{"compound": "AuLaYZn", "space_group": "#99", "method": "GGA-PBEsol", "elastic tensor component C13 [GPa]": 55.06, "elastic tensor component C33 [GPa]": 98.17, "elastic tensor component C44 [GPa]": 31.36, "νH": 0.321, "polycrystalline P-wave velocity [km/s]": 3.552, "transverse wave speed cT in a polycrystalline solid [km/s]": 1.823}
{"compound": "CsH2KPd", "space_group": "#107", "method": "GGA-PBEsol", "elastic tensor component C13 [GPa]": 10.57, "elastic tensor component C33 [GPa]": 12.61, "elastic tensor component C44 [GPa]": 3.24, "νH": 0.320, "polycrystalline P-wave velocity [km/s]": 2.310, "transverse wave speed cT in a polycrystalline solid [km/s]": 1.190}